Computed values

PdKCsBr$_4$ [No. 47]; r2SCAN+rVV10; electron occupation of the 4p subshell per bromine atom: 5.5; band center ε_4p − E$_{VBM}$ of occupied Br states: -1.85 eV
C$_4$H$_{12}$Cl$_9$NW$_3$ [No. 164]; r2SCAN+rVV10; electron occupation of the 2p subshell per nitrogen atom: 2.4; band center ε_2p − E$_{VBM}$ of occupied N states: -7.33 eV; electron occupation of the 1s subshell per hydrogen atom: 0.6; band center ε_1s − E$_{VBM}$ of occupied H states: -6.40 eV; electron occupation of the 5d subshell per tungsten atom: 4.4; band center ε_5d − E$_{VBM}$ of occupied W states: -3.38 eV